VSnS4 (P-3m1) was studied in LDA, where its magnetic moment equals 0.17 μB per atom. Within MACE-MPA-0 (machine-learned potential), Eu₃CdO₄ (No. 221) (remark: without LO-TO splitting) is found to have a highest zone-center phonon of 270 cm⁻¹. Ca₂FeSbO₆ (No. 11) (+3% (100) biaxial strain) was studied in PBE (remark: not the ground state; doubtful), where its density of states within about 0.4 eV of the Fermi level equals 0.165 states/eV per atom and its spin polarisation near the Fermi level equals -38.50 %. Within PBEsol, In₃GaAl₂Sb₆ (No. 156) (remark: without LO-TO splitting) is found to have a highest zone-center phonon of 311 cm⁻¹. Within PET-OMAD-S+D3(BJ) (machine-learned potential), defect chalcopyrite ZnGa2S4 (I-4) (-1% biaxial strain in the (001) plane) is found to have a volume of 19.4 Å³ per atom. Within WC, Pb₃Zr₂SnO₉ (No. 6) is found to have a volume of 14.4 Å³ per atom. anti-Ruddlesden–Popper Ca₄Bi₂O (+3% uniaxial deformation along [001]) was studied in PBE+D3(BJ), where its volume equals 26.8 Å³ per atom. Within SCAN, Zn₂PH (No. 187) (remark: doubtful: the average over energy may be far from the value at the Fermi level itself, and can even change the other way) is found to have a density of states within about 0.2 eV of the Fermi level of 0.040 states/eV per atom. Within PET-OMAD-S (machine-learned potential), Zn₅Se₂Te₃ (No. 160) is found to have a bulk modulus of 53 GPa. Mo2SSe3 (P3m1) was studied in LDA, where its calculated band gap equals 0.60 eV. In₅AlP₆ (No. 156) was studied in PBE, where its density equals 4.281 g/cm³, its mean distance to the nearest neighbour equals 2.524 Å, its lattice constant a equals 4.150 Å, its lattice constant c equals 20.47 Å and its mean distance from the P site to its first shell of neighbours equals 2.546 Å. TiTaCoAl3 (Amm2) was studied in PBEsol, where its magnetic moment equals 0.11 μB per atom.